First-principles data

We ran r²SCAN+rVV10 on SrYAgTe3 in Pnma and found that its density is 5.95 g/cm³ and its cohesive energy is 4.26 eV/atom.

We ran HSE06+D3 on C2 O5 Rh1 in Pca21, no. 29 and found that its volume is 13.5 Å³ per atom.